DFT results

ZnWS4 (C2/c) was studied in AK13, where its electron band mass equals 0.44 mₑ. Within SOGGA, Pb₂Lu₂O₅ (No. 123) (in the Ba₂Lu₂O₅ lattice) is found to have an electron band mass of 0.24 mₑ. Sc₂NaAgTe₄ (No. 46) was studied in r2SCAN meta-GGA (remark: doubtful), where its electron band mass equals 0.64 mₑ. Within r2SCAN meta-GGA, K₂TiBr₄I₂ (No. 12) (remark: doubtful) is found to have an electron band mass of 2.08 mₑ. Within r2SCAN meta-GGA, FeSbSe (P21/c) (+1.2% biaxial strain in the (001) plane) (remark: doubtful) is found to have an electron band mass of 1.88 mₑ. hemusite (Cu₆SnMoS₈) was studied in r2SCAN meta-GGA, where its electron band mass equals 0.22 mₑ. Cu₂B₂SSe₃ (No. 1) was studied in r2SCAN meta-GGA, where its electron band mass equals 0.43 mₑ. Within HSE06 hybrid DFT, AgLi2PSe4 (I-42m) (remark: doubtful) is found to have an electron band mass of 0.24 mₑ.